Computed values

RPBE//r2SCAN+rVV10 run on clean Si(001)-2×1, with its top layer of Ge, reaction S (adatom) + Ge (top layer) → S (top layer) + Ge (adatom) (an adatom's exchange into the top layer), 2.36 nm² cell (remark: not checked against measurements; a spin crossing wasn't calculated; its electronic state is in doubt) finished: activation barrier = 0.93 eV, ΔE‡_rev = 1.44 eV
r²SCAN run on amorphous InGaZnO4 of low density (4.75 g/cm³), O atom (bonded to 1 In and 3 Zn; 3.28 Å from the defect) at interstitial H (charge +1; as a hydroxyl; nearest metals In at 2.6 Å, In at 2.6 Å, Ga at 2.8 Å, Zn at 3.4 Å and In at 3.5 Å) (remark: not checked against measurements; a learned potential made the glass; without the cell's charged background, about 0.2 eV higher per unit of positive charge; with the core hole its sign may differ) finished: initial-state chemical shift of the O 1s binding energy from its mean in the defect-free film = -0.11 eV, O 1s BE shift (initial state only, same atom, defective minus pristine) = -0.01 eV
binary-encounter-Bethe (BEB) theory on Hartree-Fock orbitals with an ωB97M-V threshold run on gaseous InH2Br, name: bromodihydridoindium (remark: not checked against measurements) finished: σ_ion (total, electron impact, 12 eV) = 0.496 Å², σ_ion (total, electron impact, 15 eV) = 2.03 Å², σ_ion (total, electron impact, 20 eV) = 4.30 Å², σ_ion (total, electron impact, 30 eV) = 6.83 Å², σ_ion (total, electron impact, 50 eV) = 8.70 Å², σ_ion (total, electron impact, 70 eV) = 8.91 Å²
HSE06 run on monoclinic zirconia, Si(Zr)-O(i) pair, lowest formation energy configuration for each q (remark: not checked against measurements) finished: E(+/0) - E_VBM = 1.32 eV, linear pressure coefficient of ε(+1/0) − E_VBM = -6 meV/GPa, pressure coefficient of the (+1/0) transition level relative to the conduction band, as depth below the CBM = 3 meV/GPa
PBEsol run on Al0.67Sc0.33N:In (16.7 cat%), layered hexagonal structure with the layers fixed flat, cell and ions relaxed to zero stress, single Al24Sc16In8N48 SQS cell (remark: not checked against measurements) finished: ΔE vs. wurtzite (B4) = 93.3 meV per formula unit
optB88-vdW//r2SCAN+rVV10 run on bare TiN(100), bis(cyclopentadienyl)ruthenium adsorbed on a full inhibitor layer of pyridine (bound by pyridine → C5H4N* + ½ H2; 4.5 per nm²), 1.78 nm² cell (remark: not checked against measurements) finished: energy of molecular adsorption, with negative values meaning bound = -0.74 eV
r²SCAN run on Σ43 (761)[-111] symmetric tilt grain boundary in bcc W (remark: not checked against measurements) finished: separation energy per unit area with respect to the crystal's relaxed free surfaces = 5.19 J m⁻², perfect-crystal cleavage energy for the planes of the boundary = 7.37 J m⁻²
harmonic transition-state theory on RPBE//rev-vdW-DF2 run on reaction Al(CH3)2(Cp)* → Al(CH3)2* + (Cp)* on Al/Co-terminated CoAl(110) (remark: a lower path, on which other bonds change too, may exist; further bonds break past the saddle) finished: log10 of the backward rate constant in site⁻¹ s⁻¹ at 300 °C and unit coverages = 0.6, log10 of the reactive sticking probability at 300 °C = -10.3
ωB97M-V/SMD//B3LYP-D4 with no outer waters run on aqueous conversion of [CoF(OH)(H2O)4] (octahedral, quartet) to [CoF(OH)(H2O)3] (trigonal bipyramidal, quartet), reaction balanced with liquid water (remark: not checked against measurements) finished: ΔG°(25 °C) = -0.3 kJ mol⁻¹
harmonic transition-state theory on RPBE//rev-vdW-DF2 run on dissociation of adsorbed CH2C into adsorbed CHC and H on the Co/Si-terminated CoSi(100) surface finished: base-10 logarithm of the forward reaction rate constant in s⁻¹ at 200 °C = 3.7, base-10 logarithm of the forward reaction rate constant in s⁻¹ at 300 °C = 5.4, base-10 logarithm of the forward reaction rate constant in s⁻¹ at 400 °C = 6.5, log10 of the backward rate constant in site⁻¹ s⁻¹ at 300 °C and unit coverages = 8.2
PBE0-D3(BJ)//ωB97X-D3(BJ) run on gas-phase electron-impact dissociative ionization AlH3(C2H4) + e⁻ → C2H4⁺ + AlH3 + 2e⁻ (remark: not checked against measurements) finished: minimum energy thermochemically required for the reaction at 0 K = 10.71 eV
DD-PBE0 on HSE06 geometries run on c-silicon, Nb(Si) defect, charge 0, spin 1/2, about D2d symmetry, nucleus: Nb with 4 Si at 2.51 to 2.52 Å, part of the defect and with the most spin (remark: not checked against measurements) finished: nuclear quadrupole coupling constant for niobium-93 = -40.7 MHz